Compound  System  Method  Al-As WBO (bond to leaving group)  IAO net charge q(Al) of the central atom [e]  Leaving-arsenic IAO charge [e]  Wiberg bond order of the Al–O bond being formed
first TS of the aqueous Al(OH)2(H2O)-AsH2 + H3PO4 reaction (Al-As bond breaking, cluster model of AlAs)  3 further explicit waters, etchant at 1 mol/L, a path on which the metal first binds the new group; at this point: Al-O forms  ωB97M-V/SMD//B3LYP-D4  0.88  1.29  -0.27  0.13